First-principles data

| formula | space group | system | theory | remark | result |
|---|---|---|---|---|---|
| M-yttrium niobate | - | Co(Nb), 1 of 4 replaced | BEEF-vdW | doubtful: it includes the strain energy of another functional's geometry | ΔE_sub 8.8 eV |
| NbV₂C₂ (11-20) surface | #166 | film thickness 6.0 Å | HSE03 | doubtful: it includes the strain energy of another functional's geometry | surface energy per unit area 3.4 J/m2 |
| AuSb₄Te₇ | #164 | Pb(Sb) (site 2 of 2), 1 of 12 replaced | r2SCAN+D3(BJ) | - | ΔE_sub -0.5 eV |
| Zr₂Sb (100) surface | #139 | film thickness 10.2 Å | r2SCAN+SOC | - | density of states within about 0.2 eV of the Fermi energy 0.953 states/eV per atom |
| TiCo₄Au | #216 | - | MS0 | doubtful | density of states within about 0.4 eV of the Fermi energy 0.833 states/eV per atom; spin polarization ratio near the Fermi energy -47.69 %; largest atomic spin magnetic moment 1.621 Bohr magnetons |
| hexagonal Ti₃Sn (10-11) surface | - | film thickness 10.3 Å | HISS | - | density of states within about 0.2 eV of the Fermi energy 0.641 states/eV per atom |
| PdNi₅ | #164 | - | EAM (force field) | - | G_VRH 67.69 GPa; aggregate Young's modulus Y (VRH) 178.7 GPa; elastic stiffness c11 281.7 GPa; elastic stiffness c12 121.3 GPa; elastic stiffness c13 98.93 GPa; elastic stiffness c33 288.4 GPa |
| Nb2PtAl3 | P63/mmc | - | BEEF-vdW | - | density of states within about 0.4 eV of the Fermi energy 0.435 states/eV per atom |
| ilmenite-type zinc metagermanate | - | - | r²SCAN | - | volume 10 Å3/atom |
| Ga3Al4As7 | Imm2 | neutral Al vacancy (site 2 of 2), 28-atom cell | HSE12 | doubtful: a hybrid seldom loses a moment, so this one has probably kept a false state from its start | calculated largest energy gap near the Fermi level 1.392 eV; calculated energy gap between occupied and unoccupied states 0.000 eV; total spin magnetic moment of the cell 0.000 Bohr magnetons; largest atomic spin magnetic moment 0.039 Bohr magnetons |
| SrCaGe₄O₁₀ | #1 | - | GGA-PBEsol | - | hole effective mass (harmonic mean over directions) 2.717 m0; median energy of optical transitions 9.498 eV; mixing energy relative to CaGe₂O₅ and SrGe₂O₅ in the P-1 structure 1.493 meV atom⁻¹ |
| RhCu₂Al₃ | #164 | - | PET-OMat-S (machine-learned potential) | - | elastic stiffness c44 46.04 GPa; VRH Poisson's ratio 0.335; longitudinal wave speed c_L in a polycrystal 5.719 km s⁻¹; transverse acoustic velocity v_T in polycrystalline form 2.852 km s⁻¹; Debye temperature Θ_D from the average sound velocity 401.5 K |
| Ga₅Al₂As₅Sb₂ | #8 | V(As)× (site 4 of 5), 42-atom supercell, referenced to the pure elements | GGA-PBEsol | doubtful | defect formation energy 2.9 eV |
| BeHg₄Te₅ | #82 | - | HSE06 | - | calculated E_g 0.7 eV |
| Sc3PTe | P21/m | - | r²SCAN | - | minimum distance between any two atoms 2.613 Å |
| MgZn₄Se₄Te (010) surface | #44 | film thickness 4.1 Å | HSE12 | - | calculated E_g 3.3 eV |
| Ta2O5 | Cmmm | Te substituting for Ta, 12.5% Te | vdW-DF2 | doubtful | total spin magnetic moment of the cell 0.335 Bohr magnetons; largest atomic spin magnetic moment 0.072 Bohr magnetons |
| Co₂AlSi₂ | #164 | Sn(Co), 1 of 12 replaced | r²SCAN | - | density of states within about 0.4 eV of the Fermi energy 0.233 states/eV per atom |
| magnesium cyanamide (11-20) surface | #166 | film thickness 9.8 Å | SCAN | - | E_vac − E_VBM 5.7 eV |
| ferroelectric lithium niobate | #161 | V(Nb)×, 40-atom simulation cell | GGA-PBEsol | - | total spin magnetic moment of the cell 5 Bohr magnetons; largest atomic spin magnetic moment 0.818 Bohr magnetons |
| Mn₂Fe (100) surface | #12 | film thickness 4.3 Å | GGA-PBEsol | - | work function 4.5 eV |
| diindium pentatelluride | #12 | 2D sheet, layer number N = 1 | r2SCAN+D3(BJ) | - | cleavage energy E_cl 0.3 J/m2 |
| chromium diselenide | #164 | - | rev-vdW-DF2 | - | density of states within about 0.4 eV of the Fermi energy 0.620 states/eV per atom; spin polarization ratio near the Fermi energy 70.59 %; largest atomic spin magnetic moment 2.482 Bohr magnetons |
| Y₂CuZnAs₂O₂ | #115 | Ag(Zn), 1 of 4 replaced | r2SCAN+SOC | - | density of states within about 0.4 eV of the Fermi energy 0.237 states/eV per atom |